DFT results

Compound  Case  Functional  Remark  Result
R3m-phase InGaZnO4 doped on the O site at Se/(Se + O) = 6.25 at.% (3.1×10²¹ Se atoms/cm³)  crystal with Ga and Zn in separate layers, periodic array of neutral dopants, site beside 1 Ga and 3 Zn, at the undoped r2SCAN lattice, site symmetry 3m, no spin-orbit coupling  TASK on r2SCAN geometries  not checked against measurements; another form is close in energy, and other methods may prefer it  zone-folding-corrected conduction-band group velocity relative to the undoped band's, at the Fermi level that one electron per dopant would give 0.99; unfolded conduction band (CB) weight at the Fermi level for an electron density equal to the dopant density 83 %; proportion of conduction-band wavefunction weight on Se sites at EF assuming one electron per dopant 2.3 %; replaced-atom character of the undoped conduction band at the energy corresponding to a filling of one electron per dopant 2.4 %
In-doped 3C-SiC (F-43m) with 3.12% of the C sites substituted (1.5×10²¹ cm⁻³)  periodic array of neutral dopants, at the undoped r2SCAN lattice, no spin-orbit coupling  TASK on r2SCAN geometries  not checked against measurements  band velocity relative to the undoped band's (corrected for the array's band folding, valence band, at the level that one hole per dopant would reach) 0.93; spectral weight retained by the unfolded valence band at the level one hole per dopant would reach 68 %; share of the band on In (valence band, at the level that one hole per dopant would reach) 0.9 %; share of the band on the replaced atom before doping (valence band, at the level that one hole per dopant would reach) 2.3 %